First-principles data

Calculations on the band of the Mo-Cl stretch of Cl bonded to Mo (one mode per cell) at the reacting site after the step MoO2Cl2 → MoO2Cl* + Cl* on bare Ge(100), with buckled dimers (p(2×2)) (1.3 nm² cell) with rev-vdW-DF2 (remark: the product may have lower forms) yield an ω_harm of 391 cm-1.

Calculations on the second transition state in the aqueous cleavage of the Si-Si bond of SiF3-SiF3 (a cluster model of silicon) by F⁻ (3 further explicit waters, etchant at 1 mol/L, associative path; at this point: Si-F forms and 3 H transfers) with B3LYP-D4/C-PCM yield a length of the Si–Si bond to the leaving group of 2.350 angstrom, an absolute value of the imaginary frequency of 188 cm-1, a r(Si–F, forming) of 2.262 angstrom and a ∠(forming bond, bond to LG) of 72 °.

With rev-vdW-DF2//r2SCAN+rVV10, we obtain for WCl5 adsorbed on bare Si0.5Ge0.5(100), with buckled dimers (p(2×2)) (coverage 0.82 per nm², intact) (remark: the same calculation in r2SCAN+rVV10 missed its lab check; distant slab atoms move, so it may depend on the cell's size; one random arrangement of the alloy; at best metastable, as a reacted form is lower in r2SCAN+rVV10) a binding energy to the surface (negative if bound) of -1.84 eV.

With rev-vdW-DF2, we obtain for an ordered monolayer of the sulfonic acid C10H5F17O3S (R-SO3H → RSO3* + H*, R = 1H,1H,2H,2H-perfluorodecyl, H* on a surface anion) on rutile SnO2, clean (110) surface (coverage 1.86 molecules nm⁻², 2 per surface cell) (remark: sensitive to the slab's thickness) a count of tail torsion angles in the gauche state of 0 per cell, a mean number of adsorbate–substrate bonds of 2 per molecule and an average O–Sn bond length (molecule–surface) of 2.21 angstrom.

With PBEsol on r2SCAN+rVV10 geometries, we obtain for an unsupported (100) nanosheet comprising 8 cationic layers of t-Hf0.5Zr0.5O2 (P42/nmc) (3.6 x 3.6 x 5.2 Å reference cell for hkl, interleaved Hf and Zr planes, top and bottom surfaces each with 3 H2O adsorbed per 37 Å² cell) (remark: the same calculation in r2SCAN+rVV10 missed its lab check; the bare film is only metastable; it may have no barrier to the lower form; only metastable) a ΔE_ads per H2O vs. the bare slab (exothermic if negative) of -1.431 eV.

Calculations on a surface Cu atom (bonded to O, and to F of the adsorbate; 1.1 Å below the adsorbate-free surface's top heavy atom; one of 4 alike) beside reacted NF3 (split into NO (with O from the slab, with no bond to the surface) and 3 × F (on Cu)) on bare (111) face of Cu2O (surface coverage 0.81 nm⁻²) with r2SCAN on r2SCAN+rVV10 geometries (remark: another termination may be more stable; the surface is metastable, as it has a lower form; includes a rearrangement of the slab; other products may be lower; less sure, as electrons probably drifted into a level that the hole pulls down) yield a q_Bader(Cu) with the core hole (hole charge included) of 1.01 e.

With DFT-r2SCAN, we obtain for Au on Si's site next to interstitial Na in diamond cubic Si (Fd-3m) (in its lowest form at each charge) (remark: the spin is unsure) a lowest principal value of the force dipole tensor at defect charge q = 0 (positive when it dilates the crystal) of 0.7 eV, an intermediate eigenvalue of the elastic dipole tensor in charge state 0 (positive for lattice expansion) of 13.9 eV and a highest principal component of the elastic dipole tensor, P_max (charge state 0, positive for expansion of the host) of 14.9 eV.

Calculations on N2H4 on Ir(111) + 2.5 Me-amd/nm² precoverage (1.61 nm² cell, Me-amd: N,N'-dimethylacetamidinate) with RPBE//rev-vdW-DF2 (remark: the same calculation in rev-vdW-DF2 missed its lab check on clean surfaces; the clean surface's cell may differ in width) yield a change in adsorption energy relative to the clean surface (positive = weaker binding) of 0.39 eV.